Simulation summary

Formula & System & Functional & Remark & Result \\
\hline
amorphous phase of In-Ga-Zn-O with 1:2:1 cation stoichiometry & Ga atom (bonded to 5 O; 3.79 Å from the defect) at an O vacancy (charge 0; the missing O was bonded to 1 In, 2 Ga and 1 Zn; nearest metals In at 1.4 Å, Ga at 1.8 Å, Zn at 2.5 Å, Ga at 2.5 Å and Ga at 3.5 Å) & HSE06 on r2SCAN geometries & such values missed their lab check; a learned potential made the glass & gallium-71 quadrupolar coupling C_Q -10.3 MHz \\
the gas-phase reaction Al(MeCp) → Al + MeCp & - & optB88-vdW//PBE0-D3(BJ) & not checked against measurements & enthalpy change for the reaction at 298 K 360.5 kJ mol⁻¹ \\